r²SCAN gives the (0001) surface plane of LiWN2 in P63/mmc, no. 194 a WF of 3.0 eV.
r²SCAN predicts that the (021) surface of Ca3Pd in Pnma has a WF of 2.8 eV.
r2SCAN+rVV10 predicts that the (110) surface plane of Au3Ge5P6 in I-43m, no. 217 has a WF of 5.2 eV.
r2SCAN+rVV10 predicts that the (100) surface plane of Y2BiO2 in Cmce, no. 64 has a WF of 4.7 eV.